First-principles data

Within r²SCAN, intermetallic BaCu2Ga3 (space group Cmcm) is found to have a net magnetic moment of 0.00 μB/atom.